First-principles data

At the MS-B86bl level, FePt2Ni (100) (I-4m2) (slab thickness = 9.3 Å) (remark: doubtful: it includes the strain energy of another functional's geometry) shows a surface energy per unit area of 2.2 J m⁻². At the HSE level, TaNb2 (001) (I4/mmm) (slab thickness = 14.8 Å) (remark: doubtful: it includes the strain energy of another functional's geometry) shows a surface energy per unit area of 2.4 J m⁻². At the vdW-DF level, In2Al3P2As3 (100) (C2) (slab thickness = 13.6 Å) (remark: doubtful: it includes the strain energy of another functional's geometry) shows a surface energy per unit area of 0.9 J m⁻². According to HSE, the (100) surface of AuSnAs (C2) (16.7 Å film) (remark: doubtful: it includes the strain energy of another functional's geometry) has a surface energy per unit area of 0.5 J m⁻². At the r²SCAN level, Mn2Ni4Zn3 (001) (C2/m) (slab thickness = 14.7 Å) (remark: doubtful: it includes the strain energy of another functional's geometry) shows a surface energy per unit area of 1.7 J m⁻². At the MACE-MPA-0 (machine-learned potential) level, the (001) surface of FeCo5Ga6 (Immm) (18.1 Å film) shows a surface energy per unit area of 1.5 J m⁻². At the vdW-DF3-opt1 level, Ti2Mo2N3 (100) (I4/mmm) (slab thickness = 8.4 Å) (remark: doubtful: it includes the strain energy of another functional's geometry) shows a surface energy per unit area of 2.0 J m⁻². According to GGA-PBEsol, Ba4Mg3Ag (110) (P4/mmm) (slab thickness = 5.9 Å) has a surface energy per unit area of 0.4 J m⁻². At the N12 level, the (010) surface of Sr3Mg2Au3Sn (Amm2) (13.5 Å film) (remark: doubtful: it includes the strain energy of another functional's geometry) shows a surface energy per unit area of 0.8 J m⁻². According to PET-OMAD-S (machine-learned potential), HfCu2In (110) (Fm-3m) (slab thickness = 6.7 Å) has a surface energy per unit area of 1.4 J m⁻². At the r²SCAN level, ScCuIn (10-10) (P-62m) (slab thickness = 19.0 Å) shows a surface energy per unit area of 1.5 J m⁻². According to vdW-DF-cx, CoPtPdNi (100) (I-4m2) (slab thickness = 5.6 Å) (remark: doubtful: it includes the strain energy of another functional's geometry) has a surface energy per unit area of 2.6 J m⁻². At the GGA-PBEsol level, Rb2BaSn2Se4 (010) (C2/m) (slab thickness = 8.5 Å) shows a surface energy per unit area of 0.3 J m⁻². At the r2SCAN+D4+SOC level, the (100) surface of LaAuZn2In (I-4m2) (6.5 Å film) (remark: doubtful: it includes the strain energy of another functional's geometry) shows a surface energy per unit area of 1.2 J m⁻². At the rVV10 level, Ca3Al2Si2 (010) (Immm) (slab thickness = 11.1 Å) (remark: doubtful: it includes the strain energy of another functional's geometry) shows a surface energy per unit area of 1.0 J m⁻². At the r2SCAN+D3(BJ)-ATM level, Sr2MgSn (110) (Fm-3m) (slab thickness = 17.0 Å) shows a surface energy per unit area of 0.6 J m⁻². According to GGA-PBEsol, the (100) surface of SmRu2Si2 (I4/mmm) (4.2 Å film) has a surface energy per unit area of 2.2 J m⁻². According to GAM, Ag5Cu4 (10-10) (P-3m1) (slab thickness = 9.6 Å) (remark: doubtful: it includes the strain energy of another functional's geometry) has a surface energy per unit area of 0.7 J m⁻². According to PET-OMat-S (machine-learned potential), BeTl2GeTe4 (001) (I-42m) (slab thickness = 16.4 Å) has a surface energy per unit area of 0.4 J m⁻². At the r²SCAN level, ZrMnRh2 (110) (Fm-3m) (slab thickness = 4.4 Å) (remark: doubtful: it includes the strain energy of another functional's geometry) shows a surface energy per unit area of 1.8 J m⁻². At the optPBE-vdW level, Ta5Nb4Pd (110) (P4/mmm) (slab thickness = 9.3 Å) (remark: doubtful: it includes the strain energy of another functional's geometry) shows a surface energy per unit area of 2.3 J m⁻². According to vdW-DF-cx, MoRu (100) (C2) (slab thickness = 14.0 Å) (remark: doubtful: it includes the strain energy of another functional's geometry) has a surface energy per unit area of 3.4 J m⁻². At the GGA-PBEsol level, ScNiC2 (100) (P4/nmm) (slab thickness = 8.3 Å) shows a surface energy per unit area of 2.3 J m⁻². According to GGA-PBEsol, Pt2NiCuAl6 (010) (Cm) (slab thickness = 6.2 Å) has a surface energy per unit area of 1.6 J m⁻².